r2SCAN meta-GGA gives substitutional S on the Sc site at the Σ5 (310)[001] symmetric tilt grain boundary in L1₂-ordered Al3Sc (substituting for Sc 2.4 Å from the boundary plane, one solute atom per 1.06 nm²) (remark: not checked against measurements; the solute relaxes over 1 Å off that site) an E_seg vs. substitutional solute in bulk Al3Sc (E_seg < 0: segregation favored) of -1.55 eV.